ωB97M-V//ωB97X-D3(BJ) predicts that the gas-phase reaction Ti(N(CH3)2)4 + C6H5OH → Ti(OC6H5)(N(CH3)2)3 + HN(CH3)2 (second reactant: a molecular model of a phenolic hydroxyl; surface modeled: an oxidised carbon mask, or a resist) (remark: not checked against measurements) has an enthalpy of reaction at 298 K of -74.6 kJ/mol, a molar Gibbs energy change on reaction at 100 °C and a pressure of 1 bar of -73.6 kJ/mol, a molar Gibbs energy change on reaction at 200 °C and a pressure of 1 bar of -72.9 kJ/mol, a molar Gibbs energy change on reaction at 300 °C and a pressure of 1 bar of -71.9 kJ/mol and a molar Gibbs energy change on reaction at 400 °C and a pressure of 1 bar of -70.9 kJ/mol.